Calculated properties

With DFT-LDA, we obtain for monoclinic Al₂SSeTe (Cc) a ΔH_mix relative to Al₂SSe₂ (Imm2) and Al₂STe₂ (Imm2) of 7.800 meV/atom.